compound, symmetry, case, functional, remark, formation energy [eV atom⁻¹], experimental value
SnO2, "P6_222, No. 180", -, TPSS, doubtful: it includes the strain energy of another functional's geometry, -1.3, "SnO2 (tetragonal, P42/mnm): formation enthalpy = -580.7 kJ/mol (298 K)"
AlB7As8, "Fmm2, No. 42", -, rev-vdW-DF2, doubtful: it includes the strain energy of another functional's geometry, 0.5, -
Al2Ca, "P6/mmm, No. 191", initialized in the P6/mmm phase, DFT-r2SCAN, -, -0.3, Al2Ca (Fd-3m): formation enthalpy = -100 kJ/mol
Hf2LuNaO6, "Pmm2, No. 25", -, RPBE, doubtful: it includes the strain energy of another functional's geometry, -2.9, -